PW91 run on Al2NP (P3m1), neutral P vacancy, under -2% of biaxial strain in the (0001) plane (on the ordered crystal's own axes), 36-atom cell finished: net spin moment of the cell = 1.044 μB, largest spin moment on one atom = 0.457 μB